the third intermediate in the aqueous cleavage of the Si-O bond of Si(NH2)(OH)2-OSiH3 (a cluster model of silicon oxynitride) by water (helped by H3PO4), 3 further explicit waters, etchant at 1 mol/L, associative path; at this point: adduct
functional: ωB97M-V/SMD//B3LYP-D4
Si-O Wiberg bond order (bond to the leaving group): 0.42
intrinsic atomic orbital charge on the central Si: 1.86 e
intrinsic atomic orbital charge on the leaving O: -0.86 e

hexagonal La$_2$O$_3$, diffusion of lanthanum-site zirconium via lanthanum vacancies, path: the lowest for long-range travel within one plane, charge -2
functional: HSE06
remark: a rival form or path lies close; not checked against measurements
lowest principal value of the saddle's elastic dipole less the ground state's orientation average (positive if it expands the crystal): 4.3 eV
middle principal value of the saddle's elastic dipole less the ground state's orientation average (positive if it expands the crystal): 6.8 eV
highest principal value of the saddle's elastic dipole less the ground state's orientation average (positive if it expands the crystal): 7.7 eV

the reaction Co(CO)4* → Co(CO)3* + CO* on Co(0001)
functional: rev-vdW-DF2
remark: this method puts whole depositions too far uphill; a ligand is bound by another atom than usual
reaction energy (each species adsorbed separately): -0.08 eV

Zn at a Σ17(530)[001] STGB of bcc Mo, one impurity atom per 0.87 nm²
functional: r²SCAN
remark: only its sign was checked against measurements
Rice-Wang change in the work of separation per solute atom (negative if embrittling) (solute at its most stable site on either fracture surface): -1.23 eV
change in the work of separation per area (solute at its most stable site on either fracture surface): -0.23 J/m²

decomposition of adsorbed Al(N(CH$_3$)$_2$)Cl to surface-bound Al(N(CH$_3$)$_2$) and an adsorbed chlorine atom on the Al/Ni-terminated (110) surface of NiAl
functional: r²SCAN+rVV10//rev-vdW-DF2
remark: this method puts whole depositions too far uphill
reaction energy (each species adsorbed separately): 0.92 eV

Ru (0001), bare, reaction HfCp2Me2 → Hf(C5H5)Me2* + C5H5* (HfCp2Me2 = bis(cyclopentadienyl)dimethylhafnium), lateral cell area 1.01 nm², under 10 Pa of gas
functional: transition-state theory on r²SCAN+rVV10
remark: this method missed its lab check on sticking probabilities; a higher saddle may lie on the way
log10 of the reverse rate constant in s⁻¹ (250 °C): -1.7
log10 of the reaction probability per collision (250 °C): 0.0

C at the Σ11 (113)[1$\bar{1}$0] symmetric tilt grain boundary in fcc Cu, interstitial occupancy, solute areal density of 4.72×10¹⁴ cm⁻²
functional: r²SCAN
shortest C-Cu distance: 1.97 Å
Bader charge of the C solute: -1.02 e
expansion normal to the boundary, relative to the clean one: 0.14 Å

aqueous cleavage of the Si-O bond of Si(OH)3-OH by HO2⁻ (keeping its O-O bond), associative pathway, 3 additional explicit waters, etchant concentration 1 mol/L
functional: LC-ωPBE-D3(BJ)/SMD//B3LYP-D4
remark: this method missed its lab check
Gibbs energy barrier at 25 °C (largest rise from the reactants or any minimum reached first): 58.9 kJ/mol
log10 of the Eyring rate per bond in s⁻¹ (25 °C, 1 mol/L of etchant): 2.5

CH$_3$OH adsorbate on the aluminum-terminated (001) face of θ-CuAl$_2$
functional: RPBE//rev-vdW-DF2
remark: the same calculation in rev-vdW-DF2 missed its lab check
adsorption energy (negative if bound): -0.33 eV
formation energy (against CH4(g), H2O(g) and H2(g)): 0.95 eV

gaseous MeNH2, name: methylamine
functional: ωB97M-V without VV10//ωB97X-D3(BJ)
dipole moment: 1.33 D
mean static electronic polarizability: 3.82 Å³

amorphous HfO$_2$ bearing 6.7 OH groups per square nanometer, N atom (bonded to 2 C and Zr, and to Hf of the surface) of intact adsorbed Zr(NMe2)4, coverage = 0.84/nm2
functional: r²SCAN ΔSCF on r²SCAN+rVV10 geometries
remark: not checked against measurements; one small patch, and a learned potential made the glass; at best metastable, as a reacted form is lower; a bond of the surface opens
core-level N 1s binding-energy shift (relative to N bonded to 2 C and Zr in gaseous Zr(NMe2)4): -0.03 eV
initial-state part of the N 1s shift (relative to N bonded to 2 C and Zr in gaseous Zr(NMe2)4): 0.80 eV
final-state (screening) part of the N 1s shift (relative to N bonded to 2 C and Zr in gaseous Zr(NMe2)4): -0.83 eV

4-atom Cu cluster on α-cristobalite SiO$_2$(101) at 4.9 F nm⁻², lowest-energy structure found, unreacted with the surface
functional: r²SCAN+rVV10
remark: this method missed its lab check
binding energy per atom against isolated adatoms (positive if bound): 1.69 eV
energy to detach one atom as an isolated adatom: 2.67 eV
energy per atom relative to the bulk metal: 2.22 eV
binding energy per atom against free atoms (positive if bound): 1.92 eV
energy to split into adsorbed clusters of 2 and 2 atoms: 1.82 eV

crystalline InP (F-43m) containing 6.25 Be_In impurities per hundred In sites (1.2×10²¹ cm⁻³), without spin-orbit coupling, r2SCAN+rVV10 cell size and shape kept as before doping, periodically spaced neutral dopants
functional: r²SCAN
remark: not checked against measurements
theoretical band gap of the undoped host: 1.076 eV

reaction Mo(N(CH3)2)3N* → Mo(N(CH3)2)2N* + N(CH3)2* on Mo/N-terminated β-Mo2N(001)
functional: rev-vdW-DF2
Mo-N distance in the transition state (breaking bond): 3.27 Å
magnitude of the transition state's imaginary frequency (rigid slab): 116 cm-1
net Bader charge on the adsorbate in the transition state: -0.97 e
zero-point correction to the forward barrier: -0.03 eV

gas-phase oxidative addition Rh(C2H4)(acac) + CH3CH2I → Rh(C2H4)(C2H5)(acac)I, acac: acetylacetonate
functional: ωB97X-D3(BJ)
C-I distance (broken bond, in the product): 3.27 Å
C-I Mayer bond order (broken bond, in the product): 0.00
Rh-C distance (new bond in the product): 2.04 Å
Rh-C Mayer bond order (new bond in the product): 1.02
Rh-I distance (new bond in the product): 2.58 Å
Rh-I Mayer bond order (new bond in the product): 1.00

FeO⁻ + Br dissociation channel of electron attachment to an isolated FeOBr molecule
functional: B2GP-PLYP-D3(BJ)//ωB97X-D3(BJ)
remark: not checked against measurements
thermochemical threshold energy at 0 K: 2.22 eV

polar orthorhombic (Pca21) Hf$_{0.5}$Zr$_{0.5}$O$_2$ with La on 6.25% of the cation sites and Ta on 6.25% of the cation sites, (001) film, in-plane biaxial strain 0%, a single quasi-random Hf$_{14}$Zr$_{14}$La$_2$Ta$_2$O$_{64}$ configuration
functional: LDA
remark: not checked against measurements
theoretical band gap (counting any defect levels): 3.6 eV

an isolated pair of neutral Sb and Ta atoms, lowest electronic state found, spin-unrestricted
functional: scalar-relativistic CCSD(T)
remark: unlike r2SCAN's
net number of unpaired spins (1.1 Å apart): 0.00
net number of unpaired spins (2 Å apart): 0.00
net number of unpaired spins (2.2 Å apart): 0.00
net number of unpaired spins (2.4 Å apart): 0.00

the gas-phase reaction SiCl3(CH2CH2CH3) + SiF(OH)(OSiH3)2 → SiCl2(CH2CH2CH3)(OSiF(OSiH3)2) + HCl, second reactant: a molecular model of a silanol beside a fluoride; surface modeled: silica
functional: PBE0-D3(BJ)//ωB97X-D3(BJ)
remark: not checked against measurements
reaction enthalpy at 298 K: -37.3 kJ/mol

RhAl (Pm-3m), H trapped at a vacancy of Al, H next to 2 Rh and 1 Al
functional: r²SCAN
Bader charge of H: -0.16 e
Bader volume of H: 4.1 Å³

the transition state of the gas-phase abstraction Ru(Me-amd)2(CO)2 + H → Ru(CH3NC(CH2)NCH3)(Me-amd)(CO)2 + H2, doublet path; Me-amd: N,N'-dimethylacetamidinate
functional: ωB97X-D3(BJ)
magnitude of the imaginary frequency: 1473 cm-1
total Hirshfeld charge on the first reactant's atoms: 0.01 e
net spin population on the first reactant's atoms: 0.57

AlPt (#198), suspended (110)-oriented film, 1.03 nm in thickness,, 18-layer slab, Al-terminated on both sides, surface layer 0.65 Å above the next Al/Pt layer before relaxation
functional: RPBE on rescaled r²SCAN geometries
density of states at the Fermi level: 0.340 states/(eV atom)

Mo(CO)6 on the mono-H-terminated diamond(100)-(2×1) surface, one H per dimer atom, coverage 0.99 × 10¹⁴ cm⁻², molecular state
functional: RPBE-D3//r²SCAN+rVV10
remark: not checked against measurements
adsorption energy (negative if bound): -0.37 eV

TiC (#225), cleavage along the (311) plane, complementary C- and Ti-terminated surfaces, initial interplanar distance 0.65 Å at the cleavage plane
functional: r²SCAN
remark: r2SCAN probably overstates the clean faces' magnetism
traction (at a rigid opening of 0.15 Å): 27.1 GPa
traction (at a rigid opening of 0.3 Å): 42.2 GPa
traction (at a rigid opening of 0.45 Å): 49.4 GPa
traction (at a rigid opening of 0.6 Å): 51.8 GPa
traction (at a rigid opening of 0.8 Å): 50.4 GPa
traction (at a rigid opening of 1.05 Å): 44.8 GPa

a free-standing (010) film of 8 cation layers cut from monoclinic (P21/c) Hf0.5Zr0.5O2, Hf and Zr in alternate planes, bare
functional: HSE06 on r²SCAN+rVV10 geometries
remark: not checked against measurements; the k-mesh can miss a band edge
ionisation energy (face with the higher vacuum level): 8.96 eV
ionisation energy (face with the lower vacuum level): 8.92 eV
electron affinity (face with the higher vacuum level): 3.79 eV
electron affinity (face with the lower vacuum level): 3.76 eV
theoretical band gap (counting any surface states): 5.2 eV

bare TiN(100), C atom (bonded to 3 H and C; one of 4 alike) of intact adsorbed SiH3(NiPr2), coverage 0.86 per nm²
functional: r²SCAN+rVV10
bond length C-H: 1.09 Å
bond length C-C: 1.53 Å
height above the adsorbate-free surface's top heavy atom: 4.4 Å

β-Si$_3$N$_4$ (0001) surface without adsorbates, C atom (bonded to 2 C and O, and to N of the surface) of intact adsorbed acetylacetone (enol), coverage = 0.67/nm2
functional: r²SCAN ΔSCF on r²SCAN+rVV10 geometries
remark: not checked against measurements; the surface is metastable, as it has a lower form; at best metastable, as a reacted form is lower
core-level C 1s binding-energy shift (relative to C bonded to O and 2 C in gaseous Hacac, 1.31, 1.38 and 1.49 Å from its heavy neighbours): 0.94 eV
initial-state part of the C 1s shift (relative to C bonded to O and 2 C in gaseous Hacac, 1.31, 1.38 and 1.49 Å from its heavy neighbours): 2.25 eV
final-state (screening) part of the C 1s shift (relative to C bonded to O and 2 C in gaseous Hacac, 1.31, 1.38 and 1.49 Å from its heavy neighbours): -1.31 eV

amorphous In-Ga-Zn-O (In:Ga:Zn = 2:1:2), Zn atom (bonded to 4 O at 1.94 to 2.06 Å), non-defective cell, melt-quench realization 3
functional: r²SCAN
remark: such values missed their lab check; a learned potential made the glass
quadrupole coupling C_Q of ⁶⁷Zn: 20.8 MHz
field-gradient asymmetry η: 0.36

gaseous FeI2(CO)⁻, anion of: carbonyldiiodoiron
functional: ωB97M-V//ωB97X-D3(BJ)
ground-state spin multiplicity: 4

initially clean wurtzite ZnO(10$\bar{1}$0) surface after adsorption of 3.0 HF molecules per nm², removal of one surface atom as ZnF2(g), surface unit cell of 1.34 nm²
functional: HSE06//r²SCAN+rVV10
remark: not checked against measurements; an upper bound
removal energy (at the easiest site found, with any ligands taken from the surface): 3.11 eV

hydroxylated α-Al2O3(0001), with 15.3 bridging OH per nm², band of the O-H stretch of weakly hydrogen-bonded OH bonded to two Al (mixed with the O-H stretch of hydrogen-bonded OH bonded to two Al; one mode per cell) at the reacting site after the step O-H* + MoF6 → O-MoF5* + HF, 1.4 nm² cell
functional: rev-vdW-DF2
remark: not checked against measurements; the product may have lower forms
infrared intensity (per cell, field normal to the surface): 34 km/mol

amorphous InGaZnO4, O atom (neighbours Ga at 1.89 Å (which has 5 O), Zn at 1.91 Å (4 O), In at 2.02 Å (5 O)), defect-free, quenched sample 7, 1 eV broadening, energy scale calibrated to ZnO's measured peak
functional: LAK with a full core hole on r²SCAN geometries
remark: such values missed their lab check; a learned potential made the glass
onset of the O K-edge absorption (where the cross-section reaches 0.25 Mb): 531.48 eV
centroid of the O K-edge absorption (over 528 to 548 eV): 538.88 eV
peak energy of the O K-edge absorption (1st of 3 peaks): 534.2 eV
peak energy of the O K-edge absorption (2nd of 3 peaks): 537.3 eV
peak energy of the O K-edge absorption (3rd of 3 peaks): 539.3 eV